Computed values

With harmonic transition-state theory on RPBE//rev-vdW-DF2, we obtain for the elementary step CH3O* + * → CH3* + O* on Al3Ti(110) with Al termination a log10 of the forward rate constant in s⁻¹ (200 °C) of 3.0, a log10 of the forward rate constant in s⁻¹ (300 °C) of 4.9, a log10 of the forward rate constant in s⁻¹ (400 °C) of 6.2 and a log10 of the backward rate constant in s⁻¹ (300 °C, per site at unit coverages) of -5.1.
With harmonic transition-state theory on RPBE//rev-vdW-DF2, we obtain for the reaction AlH3I* + Cu* → AlH2I* + CuH* on Cu(111) (remark: a bond is so stretched that an adsorbate may be little more than its pieces) a log10 of the forward rate constant in s⁻¹ (200 °C, per site at unit coverages) of 10.9, a log10 of the forward rate constant in s⁻¹ (300 °C, per site at unit coverages) of 11.3 and a log10 of the forward rate constant in s⁻¹ (400 °C, per site at unit coverages) of 11.6.
Calculations on the formation of N* and Si* from SiN* on a NiSi(111) slab whose termination exposes both Ni and Si atoms with harmonic transition-state theory on r2SCAN+rVV10//rev-vdW-DF2 (remark: the same calculation in rev-vdW-DF2 missed its lab check on barriers) yield a log10 of the forward rate constant in s⁻¹ (200 °C) of 3.7, a log10 of the forward rate constant in s⁻¹ (300 °C) of 5.3 and a log10 of the forward rate constant in s⁻¹ (400 °C) of 6.5.
With harmonic transition-state theory on rev-vdW-DF2, we obtain for SiHBr3(ads) → SiBr3(ads) + H(ads) on the Mo(110) surface (remark: this method missed its lab check on barriers; it probably has a faster way to split; the saddle is mainly another motion than the bond's breaking; further bonds break past the saddle) a log10 of the forward rate constant in s⁻¹ (200 °C) of 9.6, a log10 of the forward rate constant in s⁻¹ (300 °C) of 10.0, a log10 of the forward rate constant in s⁻¹ (400 °C) of 10.3, a log10 of the backward rate constant in s⁻¹ (300 °C, per site at unit coverages) of -2.3 and a log10 of the reaction probability per collision from the gas (300 °C) of 0.0.
Calculations on *MoO2(NH3)Cl → *MoO2(HCl)(NH2) on β-Mo2N(001) (Mo/N termination) with harmonic transition-state theory on r2SCAN+rVV10//rev-vdW-DF2 (remark: the same calculation in rev-vdW-DF2 missed its lab check on barriers; only an estimate, as no saddle converged) yield a log10 of the forward rate constant in s⁻¹ (200 °C) of -3.5, a log10 of the forward rate constant in s⁻¹ (300 °C) of -0.5 and a log10 of the forward rate constant in s⁻¹ (400 °C) of 1.6.
With harmonic transition-state theory on r2SCAN+rVV10//rev-vdW-DF2, we obtain for the reaction W(C6H6)2* + O* → W(cyclo[CCHCHCHCHCH])(C6H6)* + OH* on W(110) (remark: the same calculation in rev-vdW-DF2 missed its lab check on barriers) a log10 of the forward rate constant in s⁻¹ (200 °C, per site at unit coverages) of -1.7, a log10 of the forward rate constant in s⁻¹ (300 °C, per site at unit coverages) of 0.7, a log10 of the forward rate constant in s⁻¹ (400 °C, per site at unit coverages) of 2.5 and a log10 of the backward rate constant in s⁻¹ (300 °C, per site at unit coverages) of -30.8.
With harmonic transition-state theory on rev-vdW-DF2, we obtain for the reaction CH3CH2CH3* → CH3CH2CH2* + H* on Si-terminated C54-TiSi2(111) (remark: this method missed its lab check on barriers) a log10 of the forward rate constant in s⁻¹ (200 °C) of -2.2, a log10 of the forward rate constant in s⁻¹ (300 °C) of 0.2, a log10 of the forward rate constant in s⁻¹ (400 °C) of 1.9, a log10 of the backward rate constant in s⁻¹ (300 °C, per site at unit coverages) of 1.9 and a log10 of the reaction probability per collision from the gas (300 °C) of -12.4.
With harmonic transition-state theory on rev-vdW-DF2, we obtain for the dissociation of SiHN(CH3)2* into SiN(CH3)2* and H* on the Si-terminated TiSi(210) surface (lattice parameters b < c < a) (remark: this method missed its lab check on barriers) a log10 of the forward rate constant in s⁻¹ (200 °C) of 8.4, a log10 of the forward rate constant in s⁻¹ (300 °C) of 9.2, a log10 of the forward rate constant in s⁻¹ (400 °C) of 9.8 and a log10 of the backward rate constant in s⁻¹ (300 °C, per site at unit coverages) of 10.4.
With harmonic transition-state theory on r2SCAN+rVV10//rev-vdW-DF2, we obtain for decomposition of adsorbed Co(CO)3(NO) to adsorbed Co(CO)3 and adsorbed NO on Al/Co-terminated CoAl(110) (remark: the same calculation in rev-vdW-DF2 missed its lab check on barriers; the program warned about an electronic state; no saddle was found on the path; the slab's lower magnetic state isn't used) a log10 of the forward rate constant in s⁻¹ (200 °C) of 12.3, a log10 of the forward rate constant in s⁻¹ (300 °C) of 12.5, a log10 of the forward rate constant in s⁻¹ (400 °C) of 12.7, a log10 of the backward rate constant in s⁻¹ (300 °C, per site at unit coverages) of 4.9 and a log10 of the reaction probability per collision from the gas (300 °C) of 0.0.
Calculations on Ta(CH3)2* dissociation to Ta(CH3)* + CH3* on Al3Ta(110)-Al with harmonic transition-state theory on r2SCAN+rVV10//rev-vdW-DF2 (remark: the same calculation in rev-vdW-DF2 missed its lab check on barriers; the saddle has no imaginary mode on a rigid slab) yield a log10 of the forward rate constant in s⁻¹ (200 °C) of 3.4, a log10 of the forward rate constant in s⁻¹ (300 °C) of 5.0, a log10 of the forward rate constant in s⁻¹ (400 °C) of 6.1 and a log10 of the backward rate constant in s⁻¹ (300 °C, per site at unit coverages) of 10.2.
With harmonic transition-state theory on r2SCAN+rVV10//rev-vdW-DF2, we obtain for the reaction H2* → 2 H* on Rh(111) precovered with 13.9 H per nm² (1.01 nm² cell) (remark: the same calculation in rev-vdW-DF2 missed its lab check on clean surfaces' barriers; the saddle is mainly another motion than the bond's breaking; the slab's lower magnetic state isn't used) a log10 of the forward rate constant in s⁻¹ (200 °C) of 12.7, a log10 of the forward rate constant in s⁻¹ (300 °C) of 12.7, a log10 of the forward rate constant in s⁻¹ (400 °C) of 12.7, a log10 of the backward rate constant in s⁻¹ (300 °C, per site at unit coverages) of 6.5 and a log10 of the reaction probability per collision from the gas (300 °C, if the layer doesn't block it) of 0.0.
With harmonic transition-state theory on rev-vdW-DF2, we obtain for the reaction MoHCp2* → MoCp2* + H* on Mo/Si-terminated tetragonal MoSi2(110) (remark: this method missed its lab check on barriers) a log10 of the forward rate constant in s⁻¹ (200 °C) of 7.7, a log10 of the forward rate constant in s⁻¹ (300 °C) of 8.7, a log10 of the forward rate constant in s⁻¹ (400 °C) of 9.4 and a log10 of the backward rate constant in s⁻¹ (300 °C, per site at unit coverages) of 8.3.